Calculated properties

Co2Pt2PbGe [P-6m2] by DFT-PBEsol -> volume 15.3 Å³ per atom